Computed values

## In₃Al₂GaAs₃Sb₃ (P31m)
SevenNet-l3i5 (machine-learned potential) results
formation energy: -0.23 eV/atom

## Hf₂ZrAlN (Cmc2₁)
MS-PBEl results
formation energy: -0.95 eV/atom

## BaIr₂As₂ (I4/mmm)
BEEF-vdW results
remark: doubtful: it includes the strain energy of another functional's geometry
formation energy: -0.62 eV/atom

## Ag₇AuGe₂Sb (Cm)
LDA results
remark: doubtful: it includes the strain energy of another functional's geometry
formation energy: 0.09 eV/atom

## HfScZr₆Sb₄P₄ (Cm)
HSE06 results
remark: doubtful: it includes the strain energy of another functional's geometry
formation energy: -1.30 eV/atom

## CoAl2Si2 (C2/m)
PBEsol results
formation energy: -0.33 eV/atom

## CdHgO₂ (R3̄m)
r2SCAN results
formation energy: -0.84 eV/atom

## Ag₃Al (C2/c)
r2SCAN+D3(BJ) results
formation energy: -0.04 eV/atom